Computed values

Ag3Hg2Zn2 in I4/mmm, (101) surface by r2SCAN -> surface formation energy 0.76 J m⁻²
(311)-oriented zirconium dialuminide surface in No. 227 by r2SCAN -> surface formation energy 1.79 J m⁻²
(01-12)-oriented MnCu3P2 surface in No. 166 by r2SCAN -> surface formation energy 0.61 J m⁻²
(011)-oriented Pt17Ge9 surface in No. 38 by r2SCAN (remark: perhaps lowered by a distortion) -> surface formation energy 1.31 J m⁻²
Al2(CN2)3 in C2/m, (13-1) surface by r2SCAN -> surface formation energy 0.41 J m⁻²
(101)-oriented SrMgO2 surface in No. 62 by r2SCAN -> surface formation energy 1.01 J m⁻²
(10-10)-oriented Zr4SnC3 surface in No. 194 by r2SCAN -> surface formation energy 1.92 J m⁻²
TaPt2 in Cmcm, (150) surface by r2SCAN -> surface formation energy 2.37 J m⁻²
(010)-oriented ZrGaGe2 surface in No. 63 by r2SCAN -> surface formation energy 1.22 J m⁻²
(001)-oriented Ta7C6 surface in No. 139 by r2SCAN -> surface formation energy 1.84 J m⁻²
(10-10)-oriented wurtzite zinc telluride surface by r2SCAN -> surface formation energy 0.28 J m⁻²; vs experiment: ZnTe (F-43m): surface energy = 0.56 J/m² ((110) face, fracture energy, fracture experiments)
Sr3SnTe4 in R-3m, (01-18) surface by r2SCAN -> surface formation energy 0.28 J m⁻²
(201)-oriented K2In2GeSe6 surface in No. 9 by r2SCAN+rVV10 (remark: perhaps lowered by a distortion) -> surface formation energy 0.37 J m⁻²
(3-14)-oriented Li3Mg2Zn7In3Se2S13 surface in No. 1 by r2SCAN -> surface formation energy 0.57 J m⁻²
(01-11)-oriented BaLa2O2N surface in No. 164 by r2SCAN+rVV10 -> surface formation energy 0.92 J m⁻²
(103)-oriented AcCuBi2 surface in No. 139 by r2SCAN+rVV10 -> surface formation energy 0.87 J m⁻²